First-principles data

Compound  Space group  Case  Functional  Result
Rh  Fm-3m  interstitial Ar diffusion, rate-limiting transition state for 3D diffusion, Ar adjacent to 7 Rh  r²SCAN  energy ħω of the lower of the two Ar modes transverse to the diffusion path (frozen lattice) 47 meV; upper local-mode energy ħω_⊥ of argon transverse to the path (frozen host) 47 meV
NiAl  Pm-3m  Ar bound to the Ni vacancy, Ar coordination: 8 Al + 6 Ni  r²SCAN  smallest ħω of the three localized Ar modes in a rigid host lattice 25 meV; second-lowest of the three local vibrational mode energies of Ar (host atoms fixed) 25 meV; energy of the highest of the three local vibrational modes of Ar in a frozen host lattice 25 meV
RuAl  Pm-3m  interstitial Ar diffusion, highest saddle point along the three-dimensional migration path, Ar adjacent to 2 Al and 4 Ru  r²SCAN  energy ħω of the lower of the two Ar modes transverse to the diffusion path (frozen lattice) 36 meV; upper local-mode energy ħω_⊥ of argon transverse to the path (frozen host) 39 meV
Mo  Im-3m  Ar interstitial, lowest-energy site, Ar coordinated by 4 Mo  r²SCAN  smallest ħω of the three localized Ar modes in a rigid host lattice 38 meV; second-lowest of the three local vibrational mode energies of Ar (host atoms fixed) 51 meV; energy of the highest of the three local vibrational modes of Ar in a frozen host lattice 51 meV